crystal  theory  remark  energy of the proposed path's top above the adsorbed reactant [eV]
loss of the cyclo-CCHCHCHCH ligand from Mo(cyclo-CCHCHCHCH)(CO)2(NO)* to the Mo(111) surface, leaving Mo(CO)2(NO)*  r2SCAN+rVV10//rev-vdW-DF2  the same calculation in rev-vdW-DF2 missed its lab check; the barrier may be far too high, as the path may not begin at the reactant's lowest pose; no saddle was found on the path  0.39
the reaction SiH2OH* → SiH2* + OH* on Ru(10-11)  optB88-vdW//rev-vdW-DF2  the same calculation in rev-vdW-DF2 missed its lab check; the barrier may be far too high, as the path may not begin at the reactant's lowest pose; no saddle, as the path falls straight to the products  0.91